We ran optB88-vdW//r2SCAN+rVV10 on the reaction Ru(chd)(CO)3 → Ru(chd)(CO)2* + CO* (Ru(chd)(CO)3 = tricarbonyl(1,3-cyclohexadiene)ruthenium) at a full inhibitor layer of butanal (bound by butanal → C4H7O* + ½ H2; 3.8 per nm²), less one molecule per cell, on bare Ru(0001) surface (slab cell with a surface area of 1.57 nm²) (remark: not checked against measurements; the inhibitors move aside, over an unknown barrier; the top may be a constrained point on the way into the layer) and found that its transition-state energy (relative to the separated reactants) is -0.05 eV and its shift of the transition-state energy by the inhibitor (inhibited less uninhibited surface, each at its best site) is 3.17 eV.
When one adsorbed Pt atom on an Ti(0001) substrate (before reaction with the surface) is calculated with RPBE (remark: the same calculation in r2SCAN+rVV10 missed its lab check; the slab's magnetism may be an artefact), the binding energy against the free atom (positive if bound) is 6.57 eV.
When tricarbonyl(trimethylenemethane)ruthenium adsorbed on a full inhibitor layer of (dimethylamino)trimethylsilane (bound by SiMe3(NMe2) + H* → SiC3H9* + C2H7N; 3.4 per nm²), less one molecule per cell, on a-TiO₂ with a surface OH coverage of 4.1 per nm² (slab cell with a surface area of 1.46 nm²) is calculated with transition-state theory on HSE06-D3(BJ)//r2SCAN+rVV10 (remark: not checked against measurements; one patch of a glass that a learned potential made; with estimated vibrations), the Arrhenius activation energy of molecular desorption (250 °C) is 0.56 eV, the log10 of the rate constant of molecular desorption in s⁻¹ (150 °C) is 10.9, the log10 of the rate constant of molecular desorption in s⁻¹ (250 °C) is 12.2 and the log10 of the rate constant of molecular desorption in s⁻¹ (350 °C) is 13.0.
When the etch step *Mo + *Cl → MoCl(g) (the Mo is an adatom, and takes Cl from the terrace) on Mo(110) bearing 0.9 terrace Cl per nm² (A = 1.12 nm² per surface cell) is calculated with rev-vdW-DF2//r2SCAN+rVV10 (remark: not checked against measurements; the open-shell product is less sure), the reaction energy (to the separated products) is 6.10 eV and the desorption energy of the gaseous product is 5.58 eV.
We ran rev-vdW-DF2 on HMe-amd adsorbed on Ir(111) (HMe-amd: N,N'-dimethylacetamidine) and found that its zero-point energy change on adsorption is 0.07 eV, its net Bader charge on the adsorbate is -0.18 e, its work function change on adsorption (one adsorbate per 1.03 nm²) is -1.58 eV and its highest harmonic wavenumber of the adsorbate is 3297 cm-1.
When gaseous CF3 (name: trifluoromethyl radical) is calculated with binary-encounter-Bethe (BEB) theory on Hartree-Fock orbitals with an ωB97M-V threshold (remark: not checked against measurements), the total electron-impact ionization cross section at 100 eV is 4.27 Å², the total electron-impact ionization cross section at 200 eV is 4.08 Å², the total electron-impact ionization cross section at 500 eV is 2.78 Å² and the total electron-impact ionization cross section at 1000 eV is 1.80 Å².
We ran HSE06 on r2SCAN geometries on a Zn atom (bonded to 4 O; 2.59 Å from the defect) at an O vacancy holding one H (charge -1; as H on metal; the missing O was bonded to 1 In and 3 Zn; nearest metals In at 1.4 Å, Zn at 1.8 Å, Zn at 2.1 Å, Zn at 2.7 Å and Zn at 3.3 Å) in amorphous InZnO_x (In/Zn = 1/3) (remark: such values missed their lab check; a learned potential made the glass; it may ionize in a larger cell; metals trap two of the electrons, and in HSE06 such forms are almost never as stable as charge +1; the sign means little, as η is near 1) and found that its quadrupole coupling C_Q of ⁶⁷Zn is -23.8 MHz.
We ran r2SCAN + T-matrix and Boltzmann transport on Au at the Al position (Au_Al) in α-Al₂O₃ (defect charge -2, Au in a relaxed off-site position, scattering by free carriers excluded, 1e20 defects per cm³) (remark: this method missed its lab check on dopants that give free carriers) and found that its mean phonon-defect scattering rate from the mass change alone (2 THz) is 5.2 ns⁻¹, its mean phonon-defect scattering rate from the mass change alone (3 THz) is 96 ns⁻¹, its mean phonon-defect scattering rate from the mass change alone (4 THz) is 560 ns⁻¹, its mean phonon-defect scattering rate from the mass change alone (6 THz) is 82 ns⁻¹, its mean phonon-defect scattering rate from the mass change alone (8 THz) is 69 ns⁻¹ and its mean phonon-defect scattering rate from the mass change alone (12 THz) is 43 ns⁻¹.
When the gas-phase reaction Ir(C5Me5)(C2H4)2 → Ir(C5Me5)(C2H4) + C2H4 is calculated with PBE0-D3(BJ) (remark: not checked against measurements), the bond dissociation enthalpy at 298 K is 205.2 kJ/mol and the reaction entropy at 298 K and 1 bar is 178 J/(mol K).
When the reaction CHNH2* → CNH2* + H* on N-terminated ε-TaN(10-11) is calculated with optB88-vdW//rev-vdW-DF2 (remark: the same calculation in rev-vdW-DF2 missed its lab check), the activation barrier from the adsorbed reactant is 0.98 eV.
When P21/c Hf₀.₅Zr₀.₅O₂ co-doped with 12.5% Y and 6.25% Ti on the cation sublattice, charge-compensated by vacancies on 3.12% of O sites (fully relaxed, single Hf₁₃Zr₁₃Y₄Ti₂O₆₂ SQS) is calculated with HSE06 (remark: not checked against measurements), the computed band gap (counting any defect levels) is 4.6 eV.
When a suspended (101)-oriented film, 0.44 nm in thickness, of tetragonal Al₃Ti in I4/mmm (D022 structure, 5 atomic layers, both faces Al-terminated and cut 0.87 Å above the next Al layer, 300 K, current along [1-1-1]) is calculated with RPBE on rescaled r2SCAN geometries (remark: not checked against measurements; functionals differ widely on its moments), the ballistic conductance per width is 3.00 G₀/nm, the ballistic conductance per cross-sectional area is 0.526 ×10¹⁵ S/m², the ratio to the bulk's ballistic conductance per area is 1.05, the ratio to the bulk's conductivity (at the same constant relaxation time) is 0.948 and the share of the ballistic conductance in the majority spin channel is 63 %.
When the reaction P-O + HF → P-F + H-O of one molecule with one P-O bond in borophosphosilicate glass with three B and two P to 14 Si (modelled as Si28B6P4O75) (at one 1.57 Å bond picked as typical, with the attacked P bonded to 4 O, and the leaving O to 1 P and 1 Si at an angle of 134° to the bond, at the transition state) is calculated with r2SCAN+rVV10 (remark: the glass is a bond-switching model; other bonds change too; the highest of 2 saddles; the H passes by way of another atom; a higher saddle may lie on the way), the Bader charge of the attacked P is 3.78 e, the Bader charge of the leaving O is -1.52 e, the Bader charge of the molecule's F is -0.81 e and the Bader charge of the transferred H is 0.68 e.
We ran HISS on Ge on Ga's site next to interstitial H in wurtzite GaN in P63mc (net spin 0 μB at charge +2 and 1 μB at charge +1, in a metastable form at charge +2) (remark: one charge is never the lowest (negative U); the pair isn't bound at some charges; from an extrapolated curve; such barriers missed their lab check, and real ones can be far lower) and found that its classical capture barrier from the configuration-coordinate curves (electron capture at charge +2) is 0.11 eV, its Marcus capture barrier (electron capture at charge +2) is 0.03 eV and its Marcus capture barrier (hole capture at charge +1) is 0.12 eV.
When InGaZnO4 (R3m) with Ta on 25% of the In sites (3.1×10²¹ cm⁻³) (crystal with Ga and Zn in separate layers, periodic array of neutral dopants, at the undoped r2SCAN lattice, no spin-orbit coupling) is calculated with HSE06 on r2SCAN geometries (remark: not checked against measurements), the band velocity relative to the undoped band's (corrected for the array's band folding, at the Fermi surface) is 0.86, the spectral weight kept by the unfolded band (at the Fermi surface) is 80 %, the share of the band on Ta (at the Fermi surface) is 11 % and the share of the band on the replaced atom before doping (at the Fermi surface) is 5.7 %.
When a Zn atom (bonded to 4 O; 3.33 Å from the defect) at interstitial H (charge -1; as H on metal; nearest metals Zn at 1.7 Å, Zn at 1.7 Å, Zn at 1.8 Å, In at 2.9 Å and Zn at 3.3 Å) in amorphous 5:1:6 indium-gallium-zinc oxide is calculated with r²SCAN (remark: not checked against measurements; a learned potential made the glass; usually not the lowest form at this charge; includes a lasting rearrangement of the glass; without the cell's charged background, about 0.2 eV higher per unit of positive charge; with the core hole its sign may differ), the initial-state Zn 1s binding-energy shift (relative to its element's mean in the defect-free film) is -0.24 eV and the initial-state Zn 1s binding-energy shift (relative to the same atom without the defect) is 0.12 eV.